Calculated properties

BeS [Cc], (010) surface | r²SCAN | ionization energy: 6.09 eV
CeZnAsN [P4/nmm], (102) surface | r2SCAN+rVV10 | ionization energy: 4.05 eV
AlRhF6 [R-3], (01-12) surface | r²SCAN | ionization energy: 8.35 eV
BaZnO2 [P3121, #152], (01-12) facet | PBEsol | ionization energy: 4.39 eV
BiAuCl4 [P4122, #91], (001) facet | r²SCAN | ionization energy: 6.71 eV
Cs3TiS3 [P-1, #2], (10-1) facet | r²SCAN | ionization energy: 1.22 eV
Tl2CS3 [C2/c, #15], (100) facet | r2SCAN+rVV10 | ionization energy: 5.07 eV
pyrite-type SnO2, (111) facet | r²SCAN | ionization energy: 8.02 eV [observed: SnO2 (P42/mnm): ionisation energy 8.6 eV]